First-principles data

alpha-MoSi2 (I4/mmm) | DFT-PBE | DOS near E$_F$ (about ±0.2 eV) 0.086 states/eV per atom | Hill-averaged shear modulus G$_H$ 179.6 GPa | Young's modulus E in the Hill approximation 417.2 GPa | E − E(P6222) -27.18 meV atom⁻¹ [lab value: shear modulus 162.9 GPa (tetragonal, 298 K, sample density 5.966 g/cm3, about 95% dense), Young's modulus 405 GPa (ceramic, approximately 5% porosity)]